According to GGA-PBEsol, Hf2ZrSiO8 (Pmm2) has a density of 8.008 g/cm³, a mean distance to the nearest neighbour of 1.978 Å, a lattice constant a of 3.451 Å, a lattice constant b of 3.469 Å, a lattice constant c of 10.47 Å and a mean distance from the Si site to its 4 nearest neighbours of 1.906 Å.
At the GGA-PBEsol level, GaAlInP3 (Cm) shows a density of 3.850 g/cm³, a mean distance to the nearest neighbour of 2.386 Å, a lattice constant a of 13.71 Å, a lattice constant b of 7.916 Å, a lattice constant c of 9.678 Å and a β of the conventional cell of 90.04 °.
According to rev-vdW-DF2, CdSnS2 (P4mm) has a density of 5.014 g/cm³, a mean distance to the nearest neighbour of 2.645 Å, a lattice constant a of 5.033 Å, a lattice constant c of 3.860 Å and a mean distance from the S site to its 4 nearest neighbours of 2.704 Å.
According to GGA-PBEsol, TiW3Al2C2 (P-3m1) (P-3m1 configuration, 17% heteroatomic pairs) has a density of 10.72 g/cm³, a mean distance to the nearest neighbour of 2.267 Å, a lattice constant a of 2.992 Å and a lattice constant c of 27.08 Å.
At the DFT-LDA level, Mg4P2Se (P4/mmm) shows a density of 2.744 g/cm³, a mean distance to the nearest neighbour of 2.598 Å, a lattice constant a of 5.273 Å, a lattice constant c of 5.183 Å and a mean distance from the P site to its 6 nearest neighbours of 2.621 Å.
According to GGA-PBEsol, PdIn3 (P63/mmc) has a density of 7.622 g/cm³, a mean distance to the nearest neighbour of 2.714 Å, a lattice constant a of 8.723 Å, a lattice constant c of 2.981 Å and a mean distance from the Pd site to its 8 nearest neighbours of 2.781 Å.
At the DFT-LDA level, SrCaTiSnO6 (Pmm2) shows a density of 5.302 g/cm³, a mean distance to the nearest neighbour of 2.023 Å, a lattice constant a of 5.503 Å, a lattice constant b of 5.521 Å, a lattice constant c of 4.023 Å and a mean distance from the Ca site to its 12 nearest neighbours of 2.807 Å.
According to GGA-PBEsol, RuMnAl2 (P4/mmm) has a density of 6.681 g/cm³, a mean distance to the nearest neighbour of 2.553 Å, a lattice constant a of 2.965 Å, a lattice constant c of 5.937 Å and a mean distance from the Mn site to its 8 nearest neighbours of 2.601 Å.